First-principles data

With r2SCAN+rVV10, we obtain for Bi3GaS6 [Cmc21, #36] a ΔEf of -0.51 eV per atom.

With r2SCAN+U, we obtain for BiNb8Mo7O32 [Fmmm, #69] a ΔEf of -2.53 eV per atom.

Calculations on Mo2F [Pbcn, #60] with r2SCAN yield a ΔEf of -0.17 eV per atom.

With r2SCAN+U, we obtain for Mn7F16 [P-1, #2] a ΔEf of -2.87 eV per atom.

With r2SCAN, we obtain for ZnInGeAs3 [Cm, #8] a ΔEf of -0.26 eV per atom.

Calculations on Sc3Ga2Ge3 [I4cm, #108] with r2SCAN yield a ΔEf of -0.66 eV per atom.

With r2SCAN, we obtain for La12Ni6Ga [Im-3] a ΔEf of -0.27 eV per atom.

With r2SCAN, we obtain for NaCu7P16 [P1, #1] a ΔEf of -0.16 eV per atom.

With r2SCAN, we obtain for BaPt3Ga2 [P6/mmm, #191] a ΔEf of -0.90 eV per atom.

Calculations on Mg(SH)I [Pmn21] (no spin) with r2SCAN+rVV10 yield a ΔEf of -0.94 eV per atom.

As measured, SrZrO3 (Pnma) has a formation enthalpy of -1767.3 kJ/mol (298 K). With r2SCAN, we obtain for orthorhombic SrZrO3 [Pnma, #62] a ΔEf of -3.60 eV per atom.

Calculations on ordered Hf2.75Ti0.25O3N2 [Pmm2, #25] with r2SCAN yield a ΔEf of -2.91 eV per atom.

Calculations on Li2AgGa2 [R-3m] with r2SCAN yield a ΔEf of -0.26 eV per atom.

With r2SCAN+U, we obtain for Zn2V3O8 [P63mc, #186] a ΔEf of -2.21 eV per atom.

Calculations on ZnZr6N3 [P21/m, #11] with r2SCAN yield a ΔEf of -1.24 eV per atom.

With r2SCAN, we obtain for CePd2Al [Pnma, #62] a ΔEf of -0.87 eV per atom.

With r2SCAN, we obtain for Ba24VMo7O48 [P1, #1] a ΔEf of -2.81 eV per atom.

Calculations on Sc4TiN5 [Immm] with r2SCAN yield a ΔEf of -2.13 eV per atom.

Calculations on Ca4Zr3NbV8O32 [I-42m, #121] with r2SCAN yield a ΔEf of -3.00 eV per atom.

Calculations on quartz-type BPO4 with r2SCAN+rVV10 yield a ΔEf of -2.50 eV per atom.

With PBEsol, we obtain for Zr7In3N2 [Cmmm, #65] a ΔEf of -0.88 eV per atom.

With r2SCAN+U, we obtain for YCrSbO6 [P-31c, #163] a ΔEf of -2.46 eV per atom.

With r2SCAN+rVV10, we obtain for CdGa2SnAs4 [I-42m, #121] a ΔEf of -0.29 eV per atom.

Calculations on YAuTe2 [Cm] with r2SCAN yield a ΔEf of -1.05 eV per atom.

With r2SCAN, we obtain for YNi2In [Pmma, #51] a ΔEf of -0.47 eV per atom.

Calculations on Cu2GeSeS2 [Imm2, #44] with r2SCAN yield a ΔEf of -0.39 eV per atom.

Calculations on Zr4C2O [C2/m] with r2SCAN yield a ΔEf of -1.43 eV per atom.

Calculations on Sc5SiS4 [I4/m, #87] with r2SCAN+rVV10 yield a ΔEf of -1.91 eV per atom.

With r2SCAN+rVV10, we obtain for Rb4MgF6 [R-3c, #167] a ΔEf of -3.21 eV per atom.

Calculations on Ba4SnS5 [R-3m] with r2SCAN+rVV10 yield a ΔEf of -2.02 eV per atom.

With r2SCAN+rVV10, we obtain for HfHS [R-3m] a ΔEf of -1.22 eV per atom.

Calculations on Ag16Hg7PdGe8O32 [P1, #1] with r2SCAN yield a ΔEf of -0.78 eV per atom.